Formula  Space group  Method  zz component of the Mn electric-field-gradient tensor in its principal axis system [×10²¹ V/m²]  EFG asymmetry parameter η at the Mn site  Mn quadrupolar coupling constant C_Q (absolute value) [MHz]  Frequency of the uppermost Mn NQR line [MHz]
Ca3MnO4  Pmmm  r²SCAN+U  1.83  0.61  14.6  4.12